{"compound": "LiInO2", "space_group": "I41/amd", "system": "+1% uniaxial strain along [001]", "method": "LDA", "mean atomic volume [Å^3/atom]": 10.6}
{"compound": "HfTi2Se6", "system": "2D form", "method": "PBEsol", "work function φ [eV]": 5.29}
{"compound": "orthorhombic Co2PtAl", "space_group": "Pmmm, no. 47", "system": "+0.8% biaxial strain in the (100) plane", "method": "PBEsol", "electronic density of states near the Fermi level (within about 0.2 eV) [states/eV per atom]": 1.188, "average Fermi velocity [10⁵ m/s]": 2.294, "near-EF spin polarization [%]": -64.03, "maximum site-projected spin moment [μ_B]": 1.160, "elastic strain energy [meV/atom]": 2.074, "average in-plane normal stress (+ tensile, − compressive) [GPa]": 3.410}
{"compound": "trigonal Mg3Zn3SSe5", "space_group": "P3m1, no. 156", "method": "HSE06", "calculated Eg [eV]": 2.91}